Simulation summary

adsorbed BH2F on Mo(321) was studied in detailed balance with unit sticking on r²SCAN+rVV10//rev-vdW-DF2 (remark: the same calculation in rev-vdW-DF2 missed its lab check on binding energies), where its log10(k_d/s⁻¹) for desorption at 200 °C equals -6.8, its log10(k_d/s⁻¹) for desorption at 300 °C equals -2.7 and its log10(k_d/s⁻¹) for desorption at 400 °C equals 0.1.